Simulation summary

Within DFT-LDA, an antiparallel bilayer of H-WTe2 on SnS2 in AbC BaB stacking (stacking listed bottom to top, anions in uppercase, layers strained to a common in-plane lattice constant) (remark: not checked against measurements; rough, as the gap is nearly or fully closed) is found to have a valence band maximum relative to the vacuum above of -5.038 eV and a conduction band minimum relative to the vacuum above of -5.047 eV.
a ZrSSe (S-Zr-Se from the bottom) on ZrS₂ bilayer in AbC BcA stacking (stacking listed bottom to top, anions in uppercase, layers strained to a common in-plane lattice constant) was studied in r2SCAN+rVV10 (remark: not checked against measurements), where its valence band maximum relative to the vacuum above (at Γ) equals -6.193 eV, its share of the valence band maximum on layer 1 from the bottom equals 0.00 %, its share of the valence band maximum on layer 2 from the bottom equals 100 %, its conduction band minimum relative to the vacuum above (at M) equals -5.404 eV, its share of the conduction band minimum on layer 1 from the bottom equals 62 % and its share of the conduction band minimum on layer 2 from the bottom equals 38 %.
Within rev-vdW-DF2, a bilayer of GaSe-type GaInSe2 (Se-Ga-In-Se from the bottom) on GaSe-type GaInSe2 (Se-In-Ga-Se from the bottom) in AbbA BaaB stacking (sites lettered from the bottom, anions in capitals) (remark: not checked against measurements) is found to have a valence band maximum relative to the vacuum above of -5.899 eV and a conduction band minimum relative to the vacuum above of -4.913 eV.
a ZrSSe (Se-Zr-S from the bottom) on SnSe₂ bilayer in AbC BcA stacking (stacking listed bottom to top, anions in uppercase, layers strained to a common in-plane lattice constant) was studied in optB86b-vdW (remark: not checked against measurements), where its valence band maximum relative to the vacuum above equals -5.829 eV and its conduction band minimum relative to the vacuum above equals -5.322 eV.
Within rev-vdW-DF2, an antiparallel bilayer of MoGe2N4 in AbBcBbA BaAcAaB stacking (sites labeled bottom to top, uppercase for anions and lowercase for cations) (remark: not checked against measurements) is found to have a valence band maximum relative to the vacuum above of -5.654 eV and a conduction band minimum relative to the vacuum above of -4.748 eV.
BP on WSSe (Se-W-S from the bottom) in AbA Ba stacking (stacking listed bottom to top, anions in uppercase, layers strained to a common in-plane lattice constant) was studied in r2SCAN+rVV10 (remark: not checked against measurements), where its valence band maximum relative to the vacuum above (at K) equals -5.366 eV, its share of the valence band maximum on layer 1 from the bottom equals 1 %, its share of the valence band maximum on layer 2 from the bottom equals 99 %, its conduction band minimum relative to the vacuum above (at K) equals -4.213 eV, its share of the conduction band minimum on layer 1 from the bottom equals 5 % and its share of the conduction band minimum on layer 2 from the bottom equals 95 %.
a single SnSe₂ sheet on a polar monolayer In₂Te₃ substrate of the α-In₂Se₃ structure type (2×2 SnSe₂ on the tetrahedral side of a √3×√3 polar layer strained to match, 30° twist, P toward SnSe₂) was studied in rev-vdW-DF2 with spin-orbit coupling (remark: not checked against measurements; rough, as the gap is nearly or fully closed), where its valence band maximum relative to the vacuum above (at 0.50 of the way from Γ to K in the supercell's folded zone) equals -5.431 eV, its share of the valence band maximum on layer 1 from the bottom equals 100 %, its share of the valence band maximum on layer 2 from the bottom equals 0.00 %, its conduction band minimum relative to the vacuum above (at 0.17 of the way from Γ to M in the supercell's folded zone) equals -5.436 eV, its share of the conduction band minimum on layer 1 from the bottom equals 98 % and its share of the conduction band minimum on layer 2 from the bottom equals 2 %.
a bilayer of SnSSe (Se-Sn-S from the bottom) on PtSe2 in AbC AbC stacking (sites lettered from the bottom, anions in capitals, strained to a common lattice) was studied in rev-vdW-DF2 with spin-orbit coupling (remark: not checked against measurements), where its valence band maximum relative to the vacuum above (at 0.31 of the way from Γ to K) equals -5.821 eV, its share of the valence band maximum on layer 1 from the bottom equals 82 %, its share of the valence band maximum on layer 2 from the bottom equals 18 %, its conduction band minimum relative to the vacuum above (at M) equals -5.578 eV, its share of the conduction band minimum on layer 1 from the bottom equals 11 % and its share of the conduction band minimum on layer 2 from the bottom equals 89 %.